{"compound": "Ti3N4", "space_group": "C2/m", "method": "r²SCAN", "calculated least direct gap [eV]": 0.68}
{"compound": "Gd4I20La9Na3Ru4", "space_group": "P1", "method": "r²SCAN", "volume [Å³ per atom]": 38}
{"compound": "Pb3Se4", "space_group": "P2_1", "method": "r2SCAN+rVV10", "formation energy [eV per atom]": -0.6}
{"compound": "MgS", "space_group": "P63/m", "method": "r²SCAN", "bulk modulus [GPa]": 50, "observed": "MgS (Fm-3m): bulk modulus 78.9 GPa"}
{"compound": "O4OsTb", "space_group": "P2_1/c", "method": "HSE", "remark": "4f levels left out", "calculated least direct gap [eV]": 2.23, "calculated band gap with spin-orbit coupling [eV]": 1.75}
{"compound": "Gd2Mg2O5", "space_group": "P-3m1", "method": "r²SCAN", "net magnetic moment [μB per atom]": 0.0}
{"compound": "AgGaO5Si", "space_group": "P1", "method": "r²SCAN", "remark": "the magnetic order is undecided", "largest atomic moment [μB]": 0.58, "magnetisation [T]": 0.03, "lead of parallel spins over the best other order [meV per magnetic atom]": -2}
{"compound": "Nb2O6Ti", "space_group": "P4_2/mnm", "method": "r2SCAN+U", "net magnetic moment [μB per atom]": 0.0}
{"compound": "CoPt2Zn", "space_group": "P4/mmm", "method": "r²SCAN", "density [g/cm³]": 15.48, "energy above competing phases [meV/atom]": 14, "cohesive energy [eV/atom]": 4.74, "states at Fermi level [per eV per atom]": 0.45}
{"compound": "CLaTh", "space_group": "P3m1", "method": "r2SCAN+rVV10", "formation energy [eV per atom]": -0.2}
{"compound": "Ca2PY", "space_group": "P4/nmm", "method": "r²SCAN", "volume [Å³ per atom]": 33}
{"compound": "AgZn2GaS4", "space_group": "Pmn21", "method": "r2SCAN+rVV10", "bulk modulus [GPa]": 77}